First-principles data

crystal & symmetry & functional & result \\
\hline
orthorhombic Ag₂CrO₄ & - & HSE06 & calculated minimum vertical gap between the valence and conduction bands 2.49 eV \\
ordered Mg₀.₅Cd₀.₅Se₀.₅S₀.₅ & P3m1, no. 156 & HSE06 & calculated minimum vertical gap between the valence and conduction bands 2.39 eV; calculated band gap with SOC 2.25 eV \\